transition-state theory on r²SCAN+rVV10 run on a-SiO2 with a surface OH coverage of 4.1 per nm², reaction [C5H9O2]* + Ru(EtCp)2 → EtCp* + [C5H9O2]Ru(EtCp) (Ru(EtCp)2 = bis(ethylcyclopentadienyl)ruthenium) at a full inhibitor layer of pivalic acid (bound by tBuCOOH + OH* → C5H9O2* + H2O; 2.8 per nm²), in-plane cell area 1.45 nm², pressure of the gas 10 Pa (remark: not checked against measurements; from a constrained structure, not a true saddle; one patch of a glass that a learned potential made; the final products' energy is unknown; the slab has a lower form; with estimated vibrations) finished: log10 of the net turnover frequency in s⁻¹ at 150 °C, neglecting competing reactions = -53.2, log10 of the net turnover frequency in s⁻¹ at 250 °C, neglecting competing reactions = -43.6, log10 of the net turnover frequency in s⁻¹ at 350 °C, neglecting competing reactions = -37.1
transition-state theory on r²SCAN+rVV10 run on amorphous Si3N4 with 4.3 NH2 and 4.3 NH per 100 Å² of surface, reaction N-H* + Si2H6 → N-SiH3* + SiH4, in-plane cell area 1.16 nm², pressure of the gas 10 Pa (remark: this method missed its lab check on sticking probabilities; a lower path may exist; its edge-sharing tetrahedra may be unusually reactive; one patch of a glass that a learned potential made; the slab has a lower form; with estimated vibrations) finished: log10 of the net turnover frequency in s⁻¹ at 150 °C, neglecting competing reactions = -10.2, log10 of the net turnover frequency in s⁻¹ at 250 °C, neglecting competing reactions = -8.1, log10 of the net turnover frequency in s⁻¹ at 350 °C, neglecting competing reactions = -6.6, log10 of the net turnover frequency in s⁻¹ at 450 °C, neglecting competing reactions = -5.5
transition-state theory on HSE06-D3(BJ)//r²SCAN+rVV10 run on amorphous Al2O3 with 7.2 OH per nm², reaction [C4H9O3P]H* + MoF6 → [C4H9O3P]MoF5* + HF at a full inhibitor layer of butylphosphonic acid (bound by BuPO3H2 + OH* → PC4H10O3* + H2O; 5.4 per nm²), 1.11 nm² cell, gas at 10 Pa (remark: not checked against measurements; one patch of a glass that a learned potential made; the reference layer relaxed to a lower form; the slab has a lower form; with estimated vibrations) finished: log10 of the net turnover frequency in s⁻¹ at 250 °C, neglecting competing reactions = -14.4, log10 of the net turnover frequency in s⁻¹ at 400 °C, neglecting competing reactions = -11.3, log10 of the net turnover frequency in s⁻¹ at 550 °C, neglecting competing reactions = -9.3
transition-state theory on rev-vdW-DF2//r²SCAN+rVV10 run on a-HfO2 with a surface OH coverage of 6.7 per nm², reaction O-H* + HfI4 → O-HfI3* + HI at a full inhibitor layer of acetylacetone (enol) (bound by Hacac + OH* → C5H7O2* + H2O; 3.3 per nm²), in-plane cell area 1.19 nm², pressure of the gas 10 Pa (remark: not checked against measurements; a surface atom is drawn up, over an unknown barrier; an unconfirmed saddle; one patch of a glass that a learned potential made; with estimated vibrations) finished: log10 of the net turnover frequency in s⁻¹ at 150 °C, neglecting competing reactions = -9.4, log10 of the net turnover frequency in s⁻¹ at 250 °C, neglecting competing reactions = -7.9, log10 of the net turnover frequency in s⁻¹ at 350 °C, neglecting competing reactions = -6.9
transition-state theory on rev-vdW-DF2//r²SCAN+rVV10 run on bare W(110), reaction [S]* + Hf(NMe2)4 → NMe2* + [S]Hf(NMe2)3* (Hf(NMe2)4 = tetrakis(dimethylamido)hafnium) at a full inhibitor layer of butanethiol (bound by BuSH → C4H9* + S* + ½ H2; 2.7 per nm²), 1.48 nm² cell, gas at 10 Pa (remark: not checked against measurements; from a constrained structure, not a true saddle; the product can fall back, so it assumes a further step that takes 1 s; the separated products may be too high; with estimated vibrations) finished: log10 of the net turnover frequency in s⁻¹ at 150 °C, neglecting competing reactions = -20.8, log10 of the net turnover frequency in s⁻¹ at 250 °C, neglecting competing reactions = -20.6, log10 of the net turnover frequency in s⁻¹ at 350 °C, neglecting competing reactions = -20.5
transition-state theory on optB88-vdW//r²SCAN+rVV10 run on bare ruthenium(0001), reaction RuO4 → RuO3* + O* at a full inhibitor layer of thiophene (bound by thiophene → C4H4S*; 2.5 per nm²), in-plane cell area 1.57 nm², pressure of the gas 10 Pa (remark: not checked against measurements; an unconfirmed saddle; other bonds change too; with estimated vibrations) finished: log10 of the net turnover frequency in s⁻¹ at 150 °C, neglecting competing reactions = 3.5, log10 of the net turnover frequency in s⁻¹ at 250 °C, neglecting competing reactions = 3.0, log10 of the net turnover frequency in s⁻¹ at 350 °C, neglecting competing reactions = 2.6
transition-state theory on r²SCAN+rVV10 run on bare TiN(100), reaction [C4H7O]* + HfCl4 → Cl* + [C4H7O]HfCl3* at a full inhibitor layer of butanal (bound by butanal → C4H7O* + ½ H2; 5.6 per nm²), less one molecule per cell,, 1.78 nm² cell, gas at 10 Pa (remark: not checked against measurements; from a constrained structure, not a true saddle; in the adsorbed product the ligand only bridges to the surface; the rate leaves out the wait in a deeper state, so may be far too fast; the top may be a constrained point on the way into the layer; with estimated vibrations) finished: log10 of the net turnover frequency in s⁻¹ at 150 °C, neglecting competing reactions = 1.7, log10 of the net turnover frequency in s⁻¹ at 250 °C, neglecting competing reactions = 1.2, log10 of the net turnover frequency in s⁻¹ at 350 °C, neglecting competing reactions = 1.0
transition-state theory on optB88-vdW//r²SCAN+rVV10 run on bare molybdenum(110), reaction Mo(PhEt)2 → Mo(PhEt)* + PhEt* (Mo(PhEt)2 = bis(ethylbenzene)molybdenum) at a full inhibitor layer of butanal (bound by butanal → C4H7O* + ½ H2; 5.9 per nm²), in-plane cell area 1.54 nm², pressure of the gas 10 Pa (remark: not checked against measurements; a surface atom is drawn up, over an unknown barrier; from a constrained structure, not a true saddle; the final products' energy is unknown; with estimated vibrations) finished: log10 of the net turnover frequency in s⁻¹ at 150 °C, neglecting competing reactions = -91.1, log10 of the net turnover frequency in s⁻¹ at 250 °C, neglecting competing reactions = -73.9, log10 of the net turnover frequency in s⁻¹ at 350 °C, neglecting competing reactions = -62.2
transition-state theory on rev-vdW-DF2//r²SCAN+rVV10 run on bare copper(111), reaction [C4H9S]* + SiH3(NiPr2) → NiPr2* + [C4H9S]SiH3 (SiH3(NiPr2) = (diisopropylamino)silane) at a full inhibitor layer of butanethiol (bound by BuSH → C4H9S* + ½ H2; 6.1 per nm²), less one molecule per cell,, in-plane cell area 1.48 nm², pressure of the gas 10 Pa (remark: not checked against measurements; a surface atom is drawn up, over an unknown barrier; from a constrained structure, not a true saddle; the final products' energy is unknown; with estimated vibrations) finished: log10 of the net turnover frequency in s⁻¹ at 150 °C, neglecting competing reactions = -37.3, log10 of the net turnover frequency in s⁻¹ at 250 °C, neglecting competing reactions = -30.5, log10 of the net turnover frequency in s⁻¹ at 350 °C, neglecting competing reactions = -25.7